Within r2SCAN+U, Co2Cr3O12 (Pbcn) is found to have a cobalt 3d occupation number per atom of 6.7, a mean energy of the filled cobalt 3d states measured from the valence band edge of -4.63 eV, a chromium 3d occupation number per atom of 3.9, a mean energy of the filled chromium 3d states measured from the valence band edge of -3.69 eV, an oxygen 2p occupation number per atom of 4.7 and a mean energy of the filled oxygen 2p states measured from the valence band edge of -2.32 eV.